formula; space group; method; result; expt.
BaSrBe4N4; P4/mbm; HSE06; "computed direct gap Eg^dir 2.61 eV; computed Eg^SOC 2.60 eV"; -
tin niobium oxide (Sn7Nb12O44); P-1; PBE0; "computed direct gap Eg^dir 5.08 eV; crystal density 5.75 g/cm^3; energy relative to the most stable decomposition products 40 meV per atom"; -
lithium uranium nitride (LiUN2); I41/amd; HSE06; computed direct gap Eg^dir 2.56 eV; -
cadmium zinc telluride (CdZn3Te4); P-43m; HSE06; computed direct gap Eg^dir 2.04 eV; -
strontium magnesium tin oxide (SrMgSn2O6); R-3; HSE06; computed direct gap Eg^dir 4.50 eV; -
copper gallium aluminum oxide (Cu2GaAlO4); R-3m; HSE06; computed direct gap Eg^dir 3.89 eV; -
As1 Ca4 Cu1 S3; P63/mmc; r2SCANh; "computed direct gap Eg^dir 2.25 eV; computed Eg^SOC 0.78 eV; crystal density 3.29 g/cm^3"; -
sodium strontium oxide (Na2Sr3O4); R-3m; HSE06; computed direct gap Eg^dir 4.73 eV; -
Cd6Si2As5Cl5; C2; HSE06; "computed direct gap Eg^dir 1.76 eV; computed Eg^SOC 1.72 eV"; -
La2ZnHfO6; P21/c; HSE06; "computed direct gap Eg^dir 5.84 eV; computed Eg^SOC 5.82 eV; crystal density 7.72 g/cm^3; energy relative to the most stable decomposition products 46 meV per atom"; -
sodium aluminum tin phosphide (NaAlSnP2); R3m; HSE06; computed direct gap Eg^dir 2.21 eV; -
anti-bixbyite Ca3N2; -; HSE06; computed direct gap Eg^dir 2.10 eV; band gap 1.55 eV (α, anti-bixbyite)
Ag3 Au1 In2 O24 S6; P-1; r2SCANh; "computed direct gap Eg^dir 1.75 eV; crystal density 4.45 g/cm^3; energy relative to the most stable decomposition products 21 meV per atom"; -
Hg3 O6 S1; P31; HSE06; computed direct gap Eg^dir 2.20 eV; -
As2 Se1 Te2; R-3m; HSE06; computed direct gap Eg^dir 0.75 eV; -
barium magnesium hydride (Ba2MgH6); P63mc; HSE06; "computed direct gap Eg^dir 4.35 eV; computed Eg^SOC 3.94 eV"; -